Simulation summary

[r²SCAN+rVV10] Ge2Se3 [R-3] (remark: doubtful: two programs disagree under rVV10): lattice constant c = 19.00 Å
[r2SCAN] MgY4Se7 [No. 8]: elastic Debye temperature = 280.0 K
[r2SCAN] Nb2Fe [P-3m1] (remark: doubtful: a missing or small moment may come from starting with too little spin, or none): density of states within about 0.2 eV of the Fermi level = 0.516 states/eV per atom
[r2SCAN] InGa3PSb2As [No. 25], ε_[001] = -3%, uniaxial: lowest optical phonon at the zone centre (negative if imaginary) = 57.87 cm⁻¹
[LDA] Si2Ge3C [No. 44]: volume = 17 Å³ per atom
[PBEsol0] Cs2MoOF5 [No. 107]: bulk modulus = 15 GPa
[WC] defect chalcopyrite MgGa2Se4: formation energy = -0.8 eV per atom
[r2SCAN] Ag2HgBr2I2 [No. 1]: volume = 35 Å³ per atom
[PBEsol] Cu6SnWSe4S4 [Imm2]: bulk modulus = 61 GPa
[HSE06] Sr2CuGe [Amm2]: calculated band gap = 0.0 eV
[WC] PdAuNi2Sn8 [No. 139] (remark: doubtful: it includes the strain energy of another functional's geometry): energy of mixing from PdNiSn4 and AuNiSn4 in the P4/mmm structure = 2.141 meV/atom
[PET-OMat-S (machine-learned potential)] Mg3SSe2 [No. 71], +2% biaxial strain parallel to (001): volume = 20 Å³ per atom
[PBEsol] Hf2TiS2Se4 [No. 156] (remark: doubtful: it includes the strain energy of another functional's geometry): formation energy = -1.3 eV per atom
[HSE06] V3N [P6322]: lowest optical phonon at the zone centre (negative if imaginary) = -85.68 cm⁻¹
[r2SCAN] LaCo2SiGe [No. 107]: density of states within about 0.2 eV of the Fermi level = 0.640 states/eV per atom
[HSE06] LiCu2SbS4 [I-42m]: calculated smallest direct gap = 1.503 eV, hole mass (harmonic mean over directions) = 0.515 m_e, shear modulus (Hill average) = 23.70 GPa, Young's modulus (Hill average) = 61.80 GPa, elastic constant C11 = 68.70 GPa, elastic constant C12 = 40.30 GPa
[AM05+SOC] NbNi [No. 123]: density of states within about 0.2 eV of the Fermi level = 0.940 states/eV per atom
[HISS] Heusler TiFe2Sn [No. 225]: calculated band gap = 2.2 eV
[r2SCAN] Ba2CdO3 [No. 164]: density = 6.656 g/cm³, mean distance to the nearest neighbour = 2.590 Å, lattice constant a = 3.742 Å, lattice constant c = 8.949 Å, mean distance from the Ba site to its 6 nearest neighbours = 2.703 Å
[PBEsol] Ti4C2GeSn [No. 187]: volume = 14 Å³ per atom
[HSE12] Ir3Zn [No. 187]: calculated band gap = 0.0 eV
[r2SCAN] Au3Li [Pm-3m]: formation energy = -0.4 eV per atom
[LDA+SOC] Ti2SSeTe2 [No. 156], in the Hf2SSeTe2 lattice: density of states within about 0.4 eV of the Fermi level = 0.706 states/eV per atom
[HISS+SOC] TiPtS3Se [No. 156]: calculated band gap = 0.8 eV